We ran ωB97X-D3(BJ) on gaseous AlOI⁻ (doublet, anion of: iodooxoaluminium) and found that its aluminum–oxygen distance is 1.631 Å, its aluminum–iodine distance is 2.631 Å and its θ_I-Al-O is 126 deg. We ran transition-state theory on rev-vdW-DF2//r²SCAN+rVV10 on trimethoxy(propyl)silane adsorbed on methylated amorphous SiO$_{2}$ with 2.8 × 10¹⁴ Si-CH$_{3}$/cm² and 1.4 × 10¹⁴ OH/cm² (SiOCH model) (A = 1.45 nm², P = 10 Pa) (remark: not checked against measurements; one patch of a glass that a learned potential made; the slab may have a lower form) and found that its common logarithm of the fraction of sites occupied by the intact molecule at equilibrium at 250 °C, disregarding reactions is -7.4. When the reaction Mo((CH3)3CNH)(NH)* → Mo(NH)* + (CH3)3CNH* on Mo/N-terminated β-Mo2N(001) is calculated with harmonic transition-state theory on RPBE//rev-vdW-DF2 (remark: the program warned about an electronic state; no saddle was found on the path), the 300 °C reverse rate constant per site at unit coverages, log10(k/s⁻¹) is 13.0. We ran HSE06 hybrid DFT on a Ba dopant on a Ge site in zincblende Ge$_{0.5}$Si$_{0.5}$ (F-43m, no. 216) (μ$_{i}$ = μ$_{i}$(pure element) for every species) (remark: not converged with the cell's size; not checked against measurements) and found that its formation energy (E$_{F}$ = E$_{g}$/2) is 3.54 eV, its q minimizing the formation energy E$_{f}$(q) at E$_{F}$ = E$_{g}$/2 above the VBM is -1 e, its formation energy in the 0 charge state with the Fermi level at the valence band maximum is 3.59 eV, its formation energy in the -1 charge state with the Fermi level at the valence band maximum is 4.08 eV and its formation energy in the -2 charge state with the Fermi level at the valence band maximum is 4.91 eV. We ran r²SCAN+rVV10 on polar orthorhombic (Pca21) HfO2 with Ca on 3.12% of the cation sites and compensating vacancies on 1.56% of the O sites ((001) film at -2% biaxial strain, one quasi-random Hf31CaO63 cell, single domain, axis 1 the long one and 3 along the polarization as counted from fluorite) (remark: not checked against measurements) and found that its stiffness tensor element c$_{44}$ is 98 GPa, its stiffness tensor element c$_{55}$ is 101 GPa and its stiffness tensor element c$_{66}$ is 144 GPa. We ran transition-state theory on optB88-vdW//r²SCAN+rVV10 on the reaction HexSH → C6H13S* + H* (by C-H scission; HexSH = hexanethiol) on clean W(110) surface (A = 1.13 nm², P = 10 Pa) (remark: r2SCAN+rVV10 missed its lab check on sticking probabilities; with estimated vibrations) and found that its log10 of the rate constant from the adsorbed state in s⁻¹ at 250 °C is 5.8. We ran r2SCAN meta-GGA on the Pt adatom on Al/Pt-terminated fluorite PtAl2(110) (ideal bulk-truncated surface) (remark: not checked against measurements; this ideal face wouldn't be stable in equilibrium) and found that its Vineyard prefactor for hopping along [-110] is 100 THz and its unstable-mode frequency at the saddle point, [-110] hop (magnitude) is 2.2 THz. When a Ca dopant on a Ga site in rhombohedral ZnInGaO$_{4}$ (R3m, no. 160) is calculated with DD-RSH-CAM (remark: a lower state may be missing; this method missed its lab check on levels), the PL band width W(300 K) for electron capture by the 0 state is 0.68 eV. When an adlayer of CO on N/Ti-terminated TiN(100) (1.07 nm² cell) is calculated with rev-vdW-DF2 (remark: at best metastable in rev-vdW-DF2; a forced packing, past saturation), the eΦ at an adsorbate coverage of 15.8 per nm² is 6.11 eV and the mean Bader charge per adsorbate at 15.8 per nm² is -0.14 e. We ran r²SCAN ΔSCF on r²SCAN+rVV10 geometries on a surface O atom (bonded to 2 Zr, and to Hf of the adsorbate; level with the adsorbate-free surface's top heavy atom) beside the adsorbed product of the step Hf(NMe2)4 → Hf(NMe2)3* + NMe2* on bare, unpassivated (-111) surface of the monoclinic polymorph of ZrO$_{2}$ (surface coverage 0.75 nm⁻²) (remark: its lab check passed, but had no case like this; the product may have lower forms) and found that its O 1s core ionization energy (relative to the vacuum level of the surface with no adsorbate, calibrated using one experimental peak) is 535.02 eV, its O 1s core-level shift with respect to the substrate line is -0.13 eV, its O 1s CLS in the initial-state approximation, relative to the substrate peak is -0.30 eV and its final-state component of the O 1s CLS (referenced to the substrate line) is 0.17 eV. When the gas-phase reaction TaF3Cl2 → TaF3Cl + Cl is calculated with a collision-limit estimate on PBE0-D3(BJ) (remark: not checked against measurements), the upper-bound log10 k(p→∞) at 200 °C, with k in s⁻¹ is -26.7, the upper-bound log10 k(p→∞) at 300 °C, with k in s⁻¹ is -18.9 and the upper-bound log10 k(p→∞) at 400 °C, with k in s⁻¹ is -13.5. When an ordered monolayer of the carboxylic acid C12H22O2 (R-COOH → RCOO* + ½ H2, R = undec-10-enyl) on bare Cu(111) surface (molecules packed at 3.64 per nm², 1 to a cell) is calculated with optB88-vdW on rev-vdW-DF2 geometries (remark: this kind of calculation missed its lab check; such changes were mostly too negative; noisy by about 0.05 eV), the work-function modification Δϕ due to the coating is -0.65 eV. We ran a collision-limit estimate on CCSD(T)//PBE0-D3(BJ) on the gas-phase reaction SiH3(OtBu) → SiH3 + OtBu (remark: not checked against measurements) and found that its upper-bound log10 k(p→∞) at 200 °C, with k in s⁻¹ is -32.9, its upper-bound log10 k(p→∞) at 300 °C, with k in s⁻¹ is -23.9 and its upper-bound log10 k(p→∞) at 400 °C, with k in s⁻¹ is -17.6. We ran r²SCAN with spin–orbit coupling + Boltzmann transport with a constant mean free path on beta-Ta2H (C222) (r2SCAN structure, axes a < b < c) (remark: not checked against measurements) and found that its transverse orbital magnetoresistance Δρ/ρ at Bλ = 100 T nm (averaged over three axes) is 0.51 %, its transverse orbital magnetoresistance Δρ/ρ at Bλ = 1000 T nm (averaged over three axes) is 18 %, its orbital Δρ$_{∥}$/ρ$_{0}$ averaged over three axes at Bℓ = 100 T·nm is 0.18 % and its orbital Δρ$_{∥}$/ρ$_{0}$ averaged over three axes at Bℓ = 1000 T·nm is 7.3 %. We ran HISS + transition-state theory with a kT/h prefactor on a regular Zn-O bond near the interface of amorphous HfO2 on amorphous InGaZnO4 (0.4 Å into the amorphous HfO2 from interface 1, total charge 0, reaction: among the atoms of Zn-O + HF, a step that breaks Ga-O, Ga-O, Zn-O, Zn-O, O-H, Hf-O and Hf-O and forms Zn-O, O-H and Hf-O) (remark: one path at one site in one model; a more direct path may be much lower; more than one step, with one saddle converged; not checked against measurements) and found that its decadic logarithm of the forward rate constant in 1/s, corrected for zero-point energy, at 125 °C is -13.7, its decadic logarithm of the forward rate constant in 1/s, corrected for zero-point energy, at 400 °C is -2.6, its log10 of the backward rate constant in s⁻¹, including ZPE correction, at 125 °C is -18.4 and its log10 of the backward rate constant in s⁻¹, including ZPE correction, at 400 °C is -5.4. We ran PBEsol on HSE06 geometries on an O vacancy with added 2 H (charge +2; 0.9 Å into the amorphous InGa3Zn2O8 from the interface; nearest its centre are O at 1.7 Å, H at 1.8 Å and O at 1.8 Å) in a stack of amorphous Al2O3 on amorphous InGa3Zn2O8 (remark: atoms' shifts narrowly missed their lab check; one small model of the interface; includes a wider rearrangement of the stack) and found that its defect-induced Ga 2p BE shift in the initial-state approximation (one atom, 4.8 Å from the defect center) is 0.35 eV. When a full inhibitor layer of N,N-dimethylaniline (bound by PhNMe2 → C8H10N* + ½ H2) on clean Ru(0001) surface (inhibitor coverage 1.9 nm⁻² (molecules), 1.57 nm² cell) is calculated with RPBE//r²SCAN+rVV10 (remark: r2SCAN+rVV10 missed its lab check on layers' densities and losses), the mean ΔE$_{r}$ per molecule is 0.46 eV and the reaction energy of putting back the most weakly held molecule is 1.24 eV. We ran a collision-limit estimate on ωB97M-V//PBE0-D3(BJ) on the gas-phase reaction Cu(dmae)2 → Cu(dmae) + dmae (dmae: 2-dimethylaminoethoxo) (remark: not checked against measurements) and found that its upper-bound log10 k(p→∞) at 200 °C, with k in s⁻¹ is -17.6, its upper-bound log10 k(p→∞) at 300 °C, with k in s⁻¹ is -10.8 and its upper-bound log10 k(p→∞) at 400 °C, with k in s⁻¹ is -6.0. We ran optB88-vdW//rev-vdW-DF2 on the reaction SiH2F2* → SiHF2* + H* on Si-terminated tetragonal MoSi2(112) (remark: the same calculation in rev-vdW-DF2 missed its lab check; the barrier may be too low, as DFT didn't follow the whole path) and found that its forward activation barrier from the adsorbed reactant is 0.50 eV and its transition-state energy referenced to the vapour-phase reactant is 0.20 eV. When the As vacancy in zincblende GaAs (F-43m, no. 216) (q = +3, defect density 1×10²⁰ cm⁻³, without phonon-carrier scattering) is calculated with HSE06 (partly with r²SCAN force constants) + T-matrix and Boltzmann transport (remark: the same calculation in r2SCAN missed its lab check on dopants that give free carriers; the defect's scattering is probably a little low; a lower structure may have been missed; this charge state may not be the stable one), the 300 K lattice thermal conductivity with phonon MFPs boundary-limited to 20 nm is 4.58 W m⁻¹ K⁻¹, the 300 K lattice thermal conductivity with phonon MFPs boundary-limited to 100 nm is 7.59 W m⁻¹ K⁻¹ and the 300 K lattice thermal conductivity with phonon MFPs boundary-limited to 1000 nm is 11.4 W m⁻¹ K⁻¹. When the surface reaction SiICH2CHCH2* → SiCH2CHCH2* + I* on the Si-terminated PtSi(011) surface (axes b < a < c) is calculated with harmonic transition-state theory on optB88-vdW//rev-vdW-DF2 (remark: the same calculation in rev-vdW-DF2 missed its lab check on barriers), the log10 of the rate constant of the forward reaction in s⁻¹ at 200 °C is 7.9, the log10 of the rate constant of the forward reaction in s⁻¹ at 300 °C is 8.8, the log10 of the rate constant of the forward reaction in s⁻¹ at 400 °C is 9.3 and the 300 °C reverse rate constant per site at unit coverages, log10(k/s⁻¹) is 7.3. When alpha-Al$_{2}$O$_{3}$ (0001) bearing 15.3 bridging OH per nm², with 5.1 OH per nm² replaced by F (1.37 nm^2 surface supercell) is calculated with r²SCAN+rVV10 (remark: from a provisional projection), the mean ICOHP of the intact Al–O back bonds before modification, for surface Al bonded to 1 F of the added atoms is -4.79 eV and the post-modification mean ICOHP of surviving back bonds to O at surface Al bonded to 1 added F is -4.86 eV. We ran r2SCAN meta-GGA on an O atom (bonded to 1 In, 1 Ga and 1 Zn at 1.80 to 2.06 Å) in amorphous indium gallium zinc oxide with an atomic ratio of In:Ga:Zn = 1:3:6 (melt-quench model no. 3, without defects) (remark: such values missed their lab check; a learned potential made the glass) and found that its oxygen-17 quadrupolar coupling C_Q is 4.39 MHz and its electric-field-gradient (EFG) asymmetry η is 0.34. When an In atom (bonded to 2 O at 2.15 to 2.18 Å and 1 Al at 2.68 Å; 1.3 Å from the defect's centre; 1.1 Å into the amorphous Al2O3 from the interface) at an O vacancy (charge 0; 2.0 Å into the amorphous Al2O3 from the interface) in a stack of a-Al$_{2}$O$_{3}$ on a-InGaZnO$_{4}$ is calculated with r²SCAN ΔSCF on HSE06 geometries (remark: atoms' shifts narrowly missed their lab check; one small model of the interface; includes a wider rearrangement of the stack; the band offset between the layers probably has the wrong sign; not converged with the cell's size), the In 3d binding energy shift relative to the average inside the defect-free amorphous InGaZnO$_{4}$ is 0.17 eV.